{"formula": "a bilayer of SnSSe (S-Sn-Se from the bottom) on ZrS2 in AbC AcB stacking", "case": "sites lettered from the bottom, anions in capitals, strained to a common lattice", "xc": "optB86b-vdW", "remark": "not checked against measurements", "potential step ΔV (upper minus lower vacuum) [mV]": 353.6, "rigid-layer shear mode frequency [cm⁻¹]": 18.3, "LB mode frequency (rigid-layer approximation) [cm⁻¹]": 35.4}